DFT-PBEsol gives Al<sub>8</sub>CuIr<sub>3</sub> [#89] (remark: doubtful: the cell and its end members may not have kept one structure) a ΔH<sub>mix</sub> relative to Al<sub>2</sub>Cu (I4/mcm) and Al<sub>2</sub>Ir (I4/mcm) of 28.20 meV atom⁻¹.
PET-OMAD-S (machine-learned potential) predicts that Al<sub>4</sub>CuIr [#97] (remark: doubtful: the cell and its end members may not have kept one structure) has a ΔH<sub>mix</sub> relative to Al<sub>2</sub>Cu (I4/mcm) and Al<sub>2</sub>Ir (I4/mcm) of -6.773 meV atom⁻¹.